Formula; Symmetry; System; Functional; Magnetization M [μ_B/atom]
CaMn3SiGe3O12; #148; constrained to the CaCu3SiGe3O12 lattice; LDA+U; 0.75